First-principles data

compound & symmetry & system & theory & remark & result \\
\hline
Zr$_3$Ni$_4$Ge$_4$ & Immm & - & HSE06+SOC & - & intrinsic c-axis conductivity per unit relaxation time (σ$_c$/τ) at T = 300 K 28 ×10¹⁸ per Ω m s; intrinsic c-axis conductivity per unit relaxation time (σ$_c$/τ) at T = 600 K 33 ×10¹⁸ per Ω m s; intrinsic c-axis conductivity per unit relaxation time (σ$_c$/τ) at T = 900 K 39 ×10¹⁸ per Ω m s \\
YCuSi & P6$_3$/mmc & Si 2p XPS peak, reference: silicon, in space group 227 & r²SCAN & - & core-level binding energy referenced to the Fermi level 98.02 eV; core-level shift (CLS) -0.77 eV; ΔBE (initial-state contribution) -0.41 eV; final-state contribution to the core-level shift -0.35 eV \\
SnTa$_2$O$_6$ & C2/m & free carriers (electrons) & r²SCAN+SOC & - & Seebeck coefficient at 300 K and a carrier concentration of 1e+18 cm⁻³ -585 uV/K; Seebeck coefficient at 300 K and a carrier concentration of 1e+19 cm⁻³ -389 uV/K; Seebeck coefficient at 300 K and a carrier concentration of 1e+20 cm⁻³ -205 uV/K; Seebeck coefficient at 300 K and a carrier concentration of 1e+21 cm⁻³ -66 uV/K \\
AgIn$_3$P$_2$Te$_2$ & P$\bar{4}$m2 & - & HSE06+SOC & - & Seebeck coefficient α at 300 K without doping -638 uV/K; Seebeck coefficient α at 600 K without doping -378 uV/K; Seebeck coefficient α at 900 K without doping -250 uV/K \\
Ba$_3$PdAl$_{10}$O$_{20}$ & C2/m & p-type conduction & r²SCAN+SOC & - & Seebeck coefficient at 600 K and a carrier concentration of 1e+18 cm⁻³ 713 uV/K; Seebeck coefficient at 600 K and a carrier concentration of 1e+19 cm⁻³ 514 uV/K; Seebeck coefficient at 600 K and a carrier concentration of 1e+20 cm⁻³ 314 uV/K; Seebeck coefficient at 600 K and a carrier concentration of 1e+21 cm⁻³ 101 uV/K \\
PrBr$_3$ (praseodymium(III) bromide) & P6$_3$/m & free carriers (electrons) & HSE & - & Seebeck coefficient at 600 K and a carrier concentration of 1e+18 cm⁻³ -623 uV/K; Seebeck coefficient at 600 K and a carrier concentration of 1e+19 cm⁻³ -426 uV/K; Seebeck coefficient at 600 K and a carrier concentration of 1e+20 cm⁻³ -241 uV/K; Seebeck coefficient at 600 K and a carrier concentration of 1e+21 cm⁻³ -125 uV/K \\
K$_2$Zn$_3$O$_4$ & C2/c & - & r²SCAN & - & vibrational Helmholtz energy A$_{vib}$ at 50 K 49 meV/atom; vibrational Helmholtz energy A$_{vib}$ at 100 K 46 meV/atom; vibrational Helmholtz energy A$_{vib}$ at 200 K 32 meV/atom; vibrational Helmholtz energy A$_{vib}$ at 298 K 10 meV/atom; vibrational Helmholtz energy A$_{vib}$ at 600 K -99 meV/atom; vibrational Helmholtz energy A$_{vib}$ at 1000 K -302 meV/atom \\
alpha-zinc borate phosphate & - & - & HSE & - & clamped-ion dielectric permittivity ε(∞) 2.94; n 1.72; birefringence 0.021; reflectivity below the band gap 0.069; electronic part of the polarisability (α$_{el}$) 12.3 Å³ per formula unit \\
SrGaAlTe$_4$ & P4/nbm & - & HSE06+SOC & - & undoped electrical conductivity over relaxation time along the a axis at 900 K 0.0011 ×10¹⁸ per Ω m s; intrinsic c-axis conductivity per unit relaxation time (σ$_c$/τ) at T = 900 K 0.0016 ×10¹⁸ per Ω m s \\
CaAu2F12 & P-4m2 & - & r²SCAN+rVV10 and r²SCAN & - & average electronic permittivity ε$_{el}$ 2.55 \\
CuInP$_2$Se$_6$ (copper indium selenophosphate) & P$\bar{3}$1c & - & r²SCAN+rVV10 & has imaginary modes & most imaginary phonon frequency -25 cm^-1; ω$_{max}$ 458 cm^-1 \\
MnSb$_2$S$_4$ & Pnma & at a temperature of 300 K & r²SCAN & - & κ$_{lat}$ (a axis) 0.82 W/(m K); lattice thermal conductivity along the b axis 2.6 W/(m K); c-axis lattice thermal conductivity 0.71 W/(m K) \\